BaCu3 (space group R-3m), on the lattice of BaPt3 | SOGGA11 | density of states within about 0.2 eV of the Fermi energy: 0.481 states/eV per atom
MoRuNi<sub>2</sub> (space group #25) | HSE | density of states within about 0.2 eV of the Fermi energy: 0.658 states/eV per atom | avg. Fermi velocity v<sub>F</sub>: 3.911 10⁵ m/s
Ru<sub>5</sub>Pt (space group #189) | r2SCAN+SOC | density of states within about 0.2 eV of the Fermi energy: 0.850 states/eV per atom
TiAu<sub>2</sub> (space group #139), -2.4% biaxial strain parallel to (100) | HSE | density of states within about 0.2 eV of the Fermi energy: 0.321 states/eV per atom | spin polarisation near the Fermi level: 31.91 % | largest single-site spin moment (m<sub>max</sub>): 0.666 μB | strain energy E<sub>s</sub>: 3.325 meV per atom | half-trace of the in-plane stress tensor (compression negative): -1.210 GPa